DFT results

Formula & Space group & System & Method & Remark & Result \\
\hline
gas-phase dissociative ionization e⁻ + BMe2(NH2) → BMe(NH2)⁺ + CH3 + 2 e⁻ & - & - & B2GP-PLYP-D3(BJ)//ωB97X-D3(BJ) & not checked against measurements & thermodynamic threshold energy at 0 K 10.39 eV \\
BSG (Si₃₀B₈O₇₂, B:Si = 4:15) & - & reaction Si-O + HF → Si-F + H-O of one molecule with one Si-O bond, at one Si–O–B site with a 137° angle, chosen for a low-energy product, scissile bond 1.63 Å, 4 O on the attacked Si, 1 B and 1 Si on the leaving O & r²SCAN on r²SCAN+rVV10 geometries & not checked against measurements; the glass is a bond-switching model & reactant complex energy with respect to the isolated molecule and the empty glass -0.15 eV \\
L12 PdCu₃ & - & monocrystalline with (111) top facet, current flow along [10-1], zero surface specularity & r²SCAN + a Boltzmann size-effect model & not checked against measurements; its bulk resistivity comes from a calculation that missed its lab check & resistivity of a 5 nm wide square wire at 295 K 17.9 μΩ-cm; resistivity of a 10 nm wide square wire at 295 K 10.5 μΩ-cm; resistivity of a 20 nm wide square wire at 295 K 6.68 μΩ-cm \\
organosilicate glass (SiCOH) with CH2 as a quarter of its bridges (modelled as Si32C16O48H32) & - & one CH4 molecule, at one cell's bottleneck, in a ring of 11 Si, 5 C and 6 O atoms, centred 1.43 Å from the nearest atom of the undisturbed glass, closest contact H to H 1.79 Å & rev-vdW-DF2 on r²SCAN+rVV10 geometries & not checked against measurements; the glass is a bond-switching model & overall permeation barrier along the optimal minimum-energy path (MEP) through the glass, referenced to the isolated gas species 1.26 eV; E_TS − E_min for diffusion (TS: highest point of the easiest path through the glass, min: lowest-energy site) 1.59 eV \\
bare Si(100), with buckled dimers (p(2×2)) & - & S atom (in FS; bonded to F, and to Si of the surface) of reacted SF4 (split into FS (on Si) and 3 × F (on Si)), coverage 0.85 per nm² & r²SCAN on r²SCAN+rVV10 geometries & other products may be lower & Q_Bader of S (ground state) -0.05 e \\
one F atom replacing one O atom in amorphous In-Ga-Zn oxide (In:Ga:Zn atomic ratio 3:1:1) & - & average of 4 sites where the defect anion has 2 In and 1 Zn neighbors, Fermi level at the CBM, relative to ½F₂ and ½O₂ & HSE06 & a learned potential made the glass; not checked against measurements; some sites trap no further electrons & formation energy in charge state +1 -1.31 eV \\
H/Al(111) with 14.5 H atoms nm⁻² adsorbed on the originally clean surface & - & 0.83 nm² supercell & r²SCAN+rVV10 & a rebuilt layer, which a real surface needn't reach; from a provisional projection & initial-state average ICOHP of the back bonds to Al left unbroken, for surface Al that gains 2 added H neighbors -1.94 eV; back-bond strength as mean ICOHP after modification, intact Al–Al bonds of surface Al bonded to 2 added H -1.75 eV \\
near-interfacial (V_O + SH) defect in a-SiO₂/a-InGaZnO₄ heterostructure model 2 & - & 1.2 Å from interface 1 on the amorphous InGaZnO₄ side & r2SCAN & one site in one model; the passivant doesn't stay bonded at the defect; this method missed its lab check & relaxed O-H bond length, charge +1 0.997 Å; harmonic O-H stretch frequency at charge +1 3095 cm^-1; anharmonic ν(O-H), q = +1 2751 cm^-1; harmonic O-D stretch wavenumber at charge state +1 2253 cm^-1; anharmonic O-deuterium stretching vibrational frequency in the +1 charge state 2073 cm^-1 \\
gaseous GaMe2Br & - & name: bromodimethylgallium & ωB97M-V//ωB97X-D3(BJ) & - & vertical ionisation energy (VIE) 9.78 eV \\
gaseous ZrCl2(NMe2)2⁺ & - & doublet, cation of: dichlorobis(dimethylamido)zirconium & ωB97X-D3(BJ) & - & r(Zr-Cl) (center to ligand) 2.320 Å; shortest central atom–ligand distance d(Zr–N) 1.966 Å; maximum Zr–N distance (central atom to ligand) 2.195 Å; angle subtended at Zr by two Cl atoms 121 deg; smallest Cl–Zr–N bond angle 106 deg; maximum Cl-Zr-N angle 113 deg \\
SrCd₂ & Imma & r2SCAN-relaxed structure, a < b < c & PBEsol + Boltzmann transport with a constant mean free path & the same calculation in r2SCAN missed its lab check & effective carrier density derived from the magnitude of the averaged Hall coefficient at 295 K 9.58 ×10²² cm⁻³; Hall mobility μ_H at 295 K per nanometer of mean free path 0.335 cm2/V·s \\
diamond-cubic germanium & - & Cd at a substitutional site, charge state -2, free-carrier scattering neglected, defect concentration 1 × 10²⁰ cm⁻³ & r²SCAN + T-matrix and Boltzmann transport & this method missed its lab check on dopants that give free carriers & drop in κ_lat at T = 300 K 40 %; 1/κ_defective − 1/κ_pristine at 300 K 11 m K/kW \\
a 6-atom Ir cluster on α-cristobalite SiO2(101) with 4.9 NH2 per nm² & - & lowest form found, unreacted with the surface & rev-vdW-DF2 & the same calculation in r2SCAN+rVV10 missed its lab check; may include a change of the surface itself; rests on an intact structure that is metastable against reacting with the surface; the program warned about an electronic state; the surface is metastable, as it has a lower form & energy to remove one atom from the cluster as an isolated adatom 2.64 eV; energy required to break up into separate 4- and 2-atom clusters on the surface 3.62 eV \\
GaAs (F-43m) with a substitutional aluminum concentration of 1.4×10²¹ cm⁻³ (6.25% of the gallium sublattice) & - & periodic charge-neutral doping, pristine r2SCAN lattice constants, SOC not included & HSE06 on r²SCAN geometries & not checked against measurements & CB velocity ratio (doped/undoped, corrected for zone folding, at the E_F expected for 1 e⁻ per dopant) 0.99; unfolded CB spectral weight at E_F assuming 1 e⁻ per dopant 98 %; Al-projected weight of the conduction band at the E_F expected for one electron per dopant 2.0 %; percentage contribution of the replaced atom to the undoped conduction band, at the level it would fill to if each dopant gave one electron 3.9 % \\
half-Heusler MgCuBi & F-43m & r2SCAN structure & LAK + Boltzmann transport with a constant relaxation time & the same calculation in r2SCAN missed its lab check on Hall coefficients for a constant mean free path & 295 K ordinary Hall coeff. (low field, − for electrons, + for holes) 1.15 ×10⁻¹⁰ m³/C \\
S substituting for Cu at the coincidence interface of Al-terminated θ-CuAl2(001) with TiN(001) & - & solute coverage 1 atom per 0.72 nm², 1:4 coincidence cell, 0° rotation, TiN strained 0.3% and 0.3% & r2SCAN & not checked against measurements; an idealized interface, with no sites tried inside the TiN & free-surface segregation energy (substitutional, bulk CuAl₂ reference, solute on the CuAl₂ fracture face, negative = binding) -2.41 eV \\